Computed values

LaPS (Pnma) | r2SCAN | E_form -1.9 eV atom⁻¹
MoSeS (P-3m1) | r2SCAN+rVV10 | E_form -0.9 eV atom⁻¹
Gd₂SBr₂ (R-3m) | r2SCAN+rVV10 | E_form -2.1 eV atom⁻¹
CoDyC (P4₂/mmc) | r2SCAN | E_form -0.4 eV atom⁻¹